According to DFT (PBEsol), AlNbO$_{4}$ [P2$_{1}$2$_{1}$2] has a hole effective mass (harmonic mean over directions) of 1.514 m_0, a VRH shear modulus G of 104.3 GPa, an E$_{VRH}$ of 268.8 GPa, a Voigt-Reuss-Hill Poisson ratio ν$_{VRH}$ of 0.289 and a longitudinal sound velocity v$_{l}$ (polycrystalline) of 8.366 km s⁻¹. According to N12-SX, Sr$_{2}$BiSbO$_{6}$ [R-3] (at 8 GPa) has a calculated smallest direct gap of 4.425 eV.